Computed values

Formula  Space group  Case  Functional  Remark  Result
tetragonal TiAl3  I4/mmm, no. 139  -  r²SCAN  -  current spin polarisation (positive for majority spin) 0.00 %; lowest plasma frequency ω_p along any direction 2.26 eV; largest principal value of the plasma frequency tensor 3.77 eV; resistivity scaling figure of merit ρ_0 × λ 21.4 10⁻¹⁶ Ω m²; (ρλ)_min (best transport axis) 17.0 10⁻¹⁶ Ω m²; resistivity × electron MFP, worst axis 44.2 10⁻¹⁶ Ω m²
hexagonal Zr5Sn3O  P63/mcm, no. 193  -  r²SCAN  -  calculated electronic band gap 0.00 eV
trigonal Fe2Al2SiTe2  P-3m1, no. 164  -  r²SCAN  -  density 5.17 g/cm^3; formation energy ΔE_cp relative to the most competing phases 123 meV atom⁻¹; cohesion energy 3.96 eV/atom; DOS at E_F 0.22 per eV per atom
tetragonal NaCd2InS4  I-42m, no. 121  -  r²SCAN  -  density 3.92 g/cm^3; formation energy ΔE_cp relative to the most competing phases 31 meV atom⁻¹; cohesion energy 3.11 eV/atom
orthorhombic CaRe2N4  Pnnm, no. 58  -  r²SCAN  -  calculated electronic band gap 0.21 eV
rhombohedral LiBO2  R-3m, no. 166  gap: HSE06, wavelength: 589, thickness: 500  r²SCAN with independent particles and HSE06's gap, where absorption reaches 1 per μm  by direct transitions alone, 1.04 eV above the indirect gap  E(α = 1 μm⁻¹) 7.16 eV
NaGa3SnP4  P3m1  -  r²SCAN+rVV10  -  total magnetic moment per atom 0.00 μB/atom
trigonal MoP2S2  P3m1, no. 156  -  HSE06+D3  -  V/N 17.6 Å³ per atom
Na3AlF6  R3  -  r²SCAN  -  piezoelectric d coefficient for hydrostatic loading 10.5 pC/N; minimum principal piezoelectric strain coefficient for a field along the polar axis -7.0 pC/N; max. piezoelectric shear coefficient d_shear 24.4 pC/N; maximum thickness-shear electromechanical coupling coefficient k² 15.8 %
monoclinic BaCu2SiTe4  Cc, no. 9  -  r²SCAN+rVV10  -  total magnetic moment per atom 0.00 μB/atom
cubic LiZr3N4  Pm-3m, no. 221  -  r²SCAN  -  modulus of rigidity (G) 175 GPa; Young's modulus 422 GPa
rhombohedral ScInO  R-3m, no. 166  -  r²SCAN  -  width of the hyperbolic energy window 0.64 eV; CIE 1976 a,b chroma 6; CIE 1976 lightness (L*) 79; a* (CIE 1976 L*a*b*) 3; CIELAB b* -5; minimum plasma energy over polarizations 1.62 eV